First-principles data

Task: estimate the GGA-PBEsol result for LaSbSc₂O₆ (R32) (at 12 gigapascals).
Answer: orientationally averaged effective hole mass (harmonic average) 1.042 m_e

Task: estimate the r2SCAN+D3(BJ) result for Al₃La₃N₂O₆ (Cm) (uniaxial [001] strain of +2.4%) (remark: doubtful).
Answer: orientationally averaged effective hole mass (harmonic average) 4.161 m_e

Q: What does GGA-PBEsol give for H₄MnO₂Br₂ (C2/m) (uniaxial [010] strain of +1%) (remark: not the ground state; doubtful)?
A: The orientationally averaged effective hole mass (harmonic average) is 1.654 m_e.

Task: estimate the GGA-PBE result for PbCdTe₂ (P3m1).
Answer: orientationally averaged effective hole mass (harmonic average) 0.805 m_e

Task: estimate the mBJ result for YLaO₃ (C2/m) (remark: doubtful).
Answer: orientationally averaged effective hole mass (harmonic average) 2.381 m_e

Q: What does DFT-LDA give for Al₂Ga₂InP₅ (Imm2) (under biaxial strain of -3.6% in the (010) plane, other dimensions fixed)?
A: The orientationally averaged effective hole mass (harmonic average) is 0.275 m_e and the mean in-plane stress σ_∥ (positive = tensile) is -8.533 GPa.

Q: What does GGA-PBE give for GeSiO₄ (I4̄m2) (same cell size and shape as ZrSiO₄) (remark: doubtful)?
A: The orientationally averaged effective hole mass (harmonic average) is 5.091 m_e.

Task: estimate the GGA-PBEsol result for Sn₂ZrHfSe₈ (C2) ((010) biaxial strain, ε = -1%) (remark: doubtful).
Answer: orientationally averaged effective hole mass (harmonic average) 0.631 m_e

Q: What does r2SCAN+D4 give for 6H-SiC (P6₃mc) ((112̄0) biaxial strain, ε = +1.2%)?
A: The orientationally averaged effective hole mass (harmonic average) is 0.638 m_e.
When unstrained SiC (6H, P63mc) is measured, the hole mass is 1 m_e.

Task: estimate the GGA-PBE result for Ta₂LiKO₆ (R32).
Answer: orientationally averaged effective hole mass (harmonic average) 2.173 m_e

Task: estimate the PBE+D3(BJ) result for Mo₂W₂S₃Se₅ (P3m1) ((0001) biaxial strain, ε = -2%).
Answer: orientationally averaged effective hole mass (harmonic average) 1.230 m_e, E_strain 12.39 meV/atom and mean in-plane stress σ_∥ (positive = tensile) -5.352 GPa

Task: estimate the GGA-PBE result for Tl₉Sb₂AsS₉ (P3m1) (under biaxial strain of +3% in the (112̄0) plane, other dimensions fixed) (remark: doubtful).
Answer: orientationally averaged effective hole mass (harmonic average) 1.459 m_e

Task: estimate the SCAN result for Hf2TiO6 (P-3m1).
Answer: orientationally averaged effective hole mass (harmonic average) 0.691 m_e

Q: What does AM05 give for Ti₂SiO₆ (C2) (uniaxial [001] strain of -1%) (remark: doubtful)?
A: The orientationally averaged effective hole mass (harmonic average) is 1.874 m_e, the E_strain is 0.320 meV/atom and the σ (uniaxial, tension positive) is -0.528 GPa.

Task: estimate the r2SCAN meta-GGA result for FeS₂ (Pnnm) (same cell size and shape as FeSe₂).
Answer: orientationally averaged effective hole mass (harmonic average) 1.226 m_e

Q: What does GGA-PBEsol give for Ga₅YN₆ (Cm)?
A: The orientationally averaged effective hole mass (harmonic average) is 1.415 m_e.

Q: What does PBE+U give for SnO₂ (P4₂/nmc) (remark: doubtful)?
A: The orientationally averaged effective hole mass (harmonic average) is 2.721 m_e.

Task: estimate the GGA-PBEsol result for a two-dimensional crystal of Bi₂PbSe₄ (uniaxial strain of +3% in the sheet plane, transverse to the shortest primitive vector).
Answer: orientationally averaged effective hole mass (harmonic average) 0.660 m_e, E_strain 4.638 meV/atom and uniaxial membrane stress (negative in compression) 2.407 N/m

Q: What does rSCAN give for TiZrO₄ (P4̄m2) (at 5 gigapascals) (remark: doubtful)?
A: The orientationally averaged effective hole mass (harmonic average) is 1.207 m_e.

Q: What does optB88-vdW give for ZnCdTe₂ (Cm)?
A: The orientationally averaged effective hole mass (harmonic average) is 0.188 m_e.

Q: What does PBE+D3(BJ) give for Sn₃PtS₅Se₃ (Pm)?
A: The orientationally averaged effective hole mass (harmonic average) is 0.573 m_e.

Task: estimate the GLLB-SC result for a two-dimensional crystal of SnPbO₂ (biaxial in-plane strain ε = +3.2%).
Answer: orientationally averaged effective hole mass (harmonic average) 4.394 m_e

Task: estimate the revPBE+D3(BJ) result for MgGeO₃ (P4mm) (at 1.5 gigapascals) (remark: doubtful).
Answer: orientationally averaged effective hole mass (harmonic average) 1.181 m_e

Q: What does revPBE give for AlGa₂ScN₄ (P4̄2m)?
A: The orientationally averaged effective hole mass (harmonic average) is 1.681 m_e.

Task: estimate the r2SCAN meta-GGA result for Cd₃Br₄Cl₂ (P1̄) ((100) biaxial strain, ε = -2.4%) (remark: doubtful).
Answer: orientationally averaged effective hole mass (harmonic average) 1.180 m_e

Task: estimate the r2SCAN meta-GGA result for Ca₂KRbF₆ (Fm3̄m) (uniaxial [001] strain of +3%) (remark: doubtful).
Answer: orientationally averaged effective hole mass (harmonic average) 3.811 m_e

Task: estimate the GGA-PBEsol result for MoW₂O₉ (Cmmm) (+2.4% axial strain along [010] at fixed cross-section) (remark: doubtful: the gap is so narrow that the bands may be inverted).
Answer: orientationally averaged effective hole mass (harmonic average) 1.866 m_e

Task: estimate the DFT-LDA result for Al₂GaIn₃N₆ (P3m1) (remark: doubtful: the gap is so narrow that the bands may be inverted).
Answer: orientationally averaged effective hole mass (harmonic average) 0.305 m_e

Task: estimate the DFT-LDA result for Sn₄S₇Se (R3m) ((101̄0) biaxial strain, ε = -1.6%) (remark: doubtful).
Answer: orientationally averaged effective hole mass (harmonic average) 0.712 m_e

Q: What does GGA-PBE give for TaScO₄ (Cmc2₁) (remark: doubtful)?
A: The orientationally averaged effective hole mass (harmonic average) is 1.487 m_e.

Task: estimate the GGA-PBE result for a sheet of ZrTiSn2S8 (+1.5% biaxial strain in its plane).
Answer: orientationally averaged effective hole mass (harmonic average) 0.713 m_e, E_strain 4.111 meV/atom and average in-plane stress (tensile positive) 1.095 N/m

Task: estimate the GGA-PBEsol result for AlIn₃B₂N₆ (Cm).
Answer: orientationally averaged effective hole mass (harmonic average) 0.386 m_e